Simulation summary

At the GFN1-xTB (tight binding) level, HfNb$_9$ in P4/mmm, no. 123 shows an atomic volume of 19.9 Å³ per atom.
At the MACE-MPA-0 (machine-learned potential) level, Ni4Cu3Zn in I4/mmm (remark: without LO-TO splitting) shows a highest Γ-point phonon frequency of 237 cm^-1.
According to r2SCAN+rVV10, SiSb$_2$Te$_4$ in R$\bar{3}$m, no. 166 (R$\bar{3}$m ordered phase, 40% dissimilar pairs) has an atomic volume of 30.4 Å³ per atom.
At the DFT (PBEsol) level, Sc6S2OSe6 in Imm2 (-3.6% biaxial strain in the (001) plane, other dimensions held) shows a strain energy of 11.18 meV per atom and a ⟨σ$_∥$⟩ (tension positive) of -1.824 GPa.
At the r2SCAN meta-GGA level, In5GaSb6 in P3m1 (at 6 GPa) shows a lattice parameter a of 4.410 Å, a c lattice constant of 21.92 Å, a D$_{calc}$ of 6.180 g/cc, an average distance from each atom to its closest neighbor of 2.699 Å, a shortest bond length from Ga to its first coordination sphere of 2.594 Å and a longest Ga–neighbour distance in the first coordination sphere of 2.653 Å.
According to r2SCAN meta-GGA, Hf$_2$Mn in I4/mmm, no. 139 has an average DOS within approximately ±0.2 eV of the Fermi level of 1.146 states/eV per atom, an avg. Fermi velocity v$_F$ of 2.842 10⁵ m/s, an isotropic shear modulus μ (Hill approximation) of 51.90 GPa, a VRH Young's modulus of 137.7 GPa, a c$_{11}$ of 267.2 GPa and a c$_{12}$ of 66.65 GPa.
At the HSE06 hybrid DFT level, CoPtNi$_2$Si$_4$ in I4mm, no. 107 (I4mm ordered phase, 20% dissimilar pairs) (remark: doubtful: it includes the strain energy of another functional's geometry) shows an energy per atom referenced to the I4mm-ordered phase with 100% unlike pairs of 2.057 meV per atom.
At the OFR2 level, Y$_2$TiIrSi$_2$ in P$\bar{4}$m2, no. 115 shows a calculated electronic band gap of 0.00 eV.
At the r2SCAN meta-GGA level, ZrTi2Si2 in P4/mbm (-1% uniaxial strain along [001]) shows a calculated electronic band gap of 0.00 eV.
According to DFT (PBEsol), TiV$_5$Cr$_2$ in I4/mmm, no. 139 (in the TiV$_5$W$_2$ lattice) has a net magnetic moment μ of 0.00 μ_B/atom.
At the r2SCAN meta-GGA level, MgHgTe2 in C2/c shows a bulk modulus B$_0$ of 18 GPa.
At the GFN1-xTB (tight binding) level, Ga$_4$AlInN$_6$ in Cmmm, no. 65 (ε_[001] = -1.6%, uniaxial) shows an atomic volume of 11.3 Å³ per atom.